First-principles data

Iridium at the hafnium position in m-hafnium(IV) oxide (spin-polarized, total moment 0 μB at charge state -5 and 1 μB at charge state -6, not the lowest-energy structure but a metastable one at charge state -5) was studied in hybrid DFT (HSE06) (remark: the same atoms are lower as another defect; an unsure charge correction), where its transition level above valence band (-5/-6) equals 5.62 eV and its transition level below conduction band (-5/-6) equals 0.10 eV.